Calculated properties

$\mathrm{La_{Si}}$ in tetragonal WSi$_2$ [I4/mmm] was studied in r2SCAN, where its net Bader charge of lanthanum equals 0.85 e, its La magnetic moment equals 0.0 Bohr magnetons, its relaxation volume equals 19.4 Å3, its shortest La-W interatomic distance equals 2.52 Å and its shortest La-Si interatomic distance equals 2.75 Å.
Within r2SCAN, the ($\mathrm{O_{i}}$ + $\mathrm{H_{i}}$) complex in A-type La$_2$O$_3$ (+1 charge state, on the 6-fold coordinated O site (O–La = 2.73 Å)) is found to have a Bader effective charge of an individual La atom at a distance of 3.0 Å from the defect center of 2.10 e, a Bader effective charge of an individual O atom at a distance of 3.1 Å from the defect center of -1.37 e, a Bader effective charge of an individual La atom at a distance of 3.2 Å from the defect center of 2.06 e, a Bader effective charge of an individual O atom at a distance of 3.6 Å from the defect center of -1.36 e, a Bader effective charge of an individual O atom at a distance of 3.7 Å from the defect center of -1.36 e and a Bader effective charge of an individual O atom at a distance of 3.8 Å from the defect center of -1.36 e.